HSE06 predicts that the (010) face of orthorhombic Sc₆PtCu₅ (space group Cmmm, No. 65) (thickness t = 20.5 Å) has a computed bandgap energy of 0.0 eV.
HSE06 predicts that monoclinic Co₂PtNi₆ (space group C2/m, No. 12) has a computed bandgap energy of 0.0 eV.
LDA predicts that the (110) face of tetragonal Zr₄Zn₃Al (space group P4/mmm, No. 123) (thickness t = 8.6 Å) has a computed bandgap energy of 0.0 eV.
r2SCAN predicts that the (010) face of orthorhombic TaVWSi₆ (space group Fmm2, No. 42) (thickness t = 4.0 Å) has a computed bandgap energy of 0.0 eV.